[DFT (PBEsol)] palladium monosilicide (P4/nmm, No. 129): density of electronic states g(E) within roughly 0.2 eV on either side of the Fermi level = 0.247 states/eV per atom, mean Fermi speed = 7.002 10⁵ m/s, isotropic shear modulus μ (Hill approximation) = 56.02 GPa, VRH Young's modulus = 151.9 GPa, elastic modulus C11 = 193.9 GPa, elastic modulus C12 = 175.0 GPa